First-principles data

When IrCu (space group I41/amd) is calculated with PBEsol, the stiffness matrix element C13 is 229.6 GPa, the stiffness matrix element C33 is 396.2 GPa, the stiffness matrix element C44 is 136.8 GPa, the direction-averaged Drude plasma frequency is 4.745 eV, the Drude ħω_p (ab-plane component) is 4.993 eV and the Drude plasma energy ħω_p along the c axis is 4.206 eV. We ran HSE06 on AlZr2Sn (space group I4/mmm) and found that its stiffness matrix element C13 is 77.69 GPa, its stiffness matrix element C33 is 177.0 GPa, its stiffness matrix element C44 is 84.86 GPa and its Poisson's ratio ν_H in the Hill approximation is 0.359.